wurtzite GaN, substitutional Rh on the Ga site, charge -1, spin 3/2, about C3v symmetry, nucleus: Ga with 4 N at 1.90 to 1.97 Å, 3.19 Å from the atom with the most spin, mean of 3 alike by r2SCAN on HSE06 geometries (remark: the isotropic part lacks core polarization; in a test radical the isotropic part was over 25% off the all-electron value) → isotropic ⁶⁹Ga hyperfine coupling a 4.25 MHz, axial ⁶⁹Ga hyperfine coupling b (A∥ = a + 2b) -0.70 MHz
beta-Ga2O3 (C2/m, monoclinic), defect pair of substitutional C on the O site and substitutional C on the O site, charge +1, spin 1/2, on the O site with 3 Ga at a mean 1.91 Å and the O site with 3 Ga at a mean 1.91 Å, about Ci symmetry, nucleus: Ga with 3 O at 1.81 to 1.87 Å and 1 C at 1.97 Å, 1.97 Å from the atom with the most spin, mean of 2 alike by HSE06 (remark: the isotropic part lacks core polarization) → isotropic ⁶⁹Ga hyperfine coupling a 687 MHz, axial ⁶⁹Ga hyperfine coupling b (A∥ = a + 2b) 36.2 MHz
3C-GaP, defect pair of substitutional Si on the Ga site and substitutional N on the P site, charge 0, spin 1/2, about Cs symmetry, nucleus: Ga with 4 P at 2.36 to 2.38 Å, 7.37 Å from the atom with the most spin, mean of 2 alike by HSE06 (remark: probably depends on the cell's size; the isotropic part lacks core polarization) → isotropic ⁶⁹Ga hyperfine coupling a 114 MHz, axial ⁶⁹Ga hyperfine coupling b (A∥ = a + 2b) 2.72 MHz
zinc-blende AsGa, substitutional Ir on the Ga site, charge 0, spin 1, about Cs symmetry, nucleus: Ga with 4 As at 2.45 to 2.46 Å, 4.01 Å from the atom with the most spin, mean of 2 alike by DD-PBE0 on HSE06 geometries (remark: the ground state is unsure; the isotropic part lacks core polarization) → isotropic ⁶⁹Ga hyperfine coupling a 53.0 MHz, axial ⁶⁹Ga hyperfine coupling b (A∥ = a + 2b) 2.88 MHz